Simulation summary

Crystal & Space group & Functional & Remark & E_f [eV per atom] \\
\hline
tetragonal rhenium silicide Re2Si & I4/mmm & GGA-PBEsol & - & -0.27 \\
InGaAs2 & Pm & RPBE+D3 & doubtful: it includes the strain energy of another functional's geometry & -0.28 \\
monoclinic lanthanum tantalum iron silicide LaTaFe4Si4 & C2/m & GGA-PBEsol & doubtful: it includes the strain energy of another functional's geometry & -0.48 \\
Na3AsS3 & R3c & GGA-PBEsol & - & -0.85 \\
AuGaGeSe4 & I-4 & PET-OMat-S+D3(BJ) (machine-learned potential) & - & -0.29 \\
Ru2NiCu2 & Immm & GGA-PBEsol & - & 0.13 \\
tetragonal potassium lanthanum zirconium oxide KLaZr2O6 & P4/mmm & GGA-PBEsol & - & -3.27 \\
rhombohedral manganese tin chloride MnSnCl6 & R3 & MACE-MPA-0 (machine-learned potential) & doubtful: it includes the strain energy of another functional's geometry & -1.13 \\
monoclinic Nb3AsP2 & C2 & DFT-LDA & - & -1.00 \\
rhombohedral indium scandium oxide InScO3 & R-3c & GGA-PBEsol & - & -2.51 \\
monoclinic SnGe3O4 & Pm & SevenNet-l3i5 (machine-learned potential) & doubtful: it includes the strain energy of another functional's geometry & -1.12 \\
hexagonal scandium gallium oxide ScGaO3 & P63/mmc & vdW-DF2 & - & -2.89 \\